{"compound": "GaN(10-10), with one F on each top Ga and one H on each top N", "system": "etch step *GaF + *N + HF(g) + H2O(g) → *GaF-F + *N-H + H2O(g) (HF splitting its H-F bond over GaF and N, with H2O as the proton's relay), 0.99 nm² cell", "method": "r2SCAN+rVV10", "new gallium–fluorine bond length in the product [Å]": 1.77, "new nitrogen–hydrogen bond length in the product [Å]": 1.01}
{"compound": "hydroxylated β-Ga2O3(010), with 5.8 terminal OH and 5.8 bridging OH per nm²", "system": "etch step *Ga + *OH + HF(g) → *Ga-F + H2O(g) (HF turning OH into H2O), 1.37 nm² cell", "method": "r2SCAN+rVV10", "interatomic distance between the newly bonded Ga and F atoms in the product [Å]": 1.81}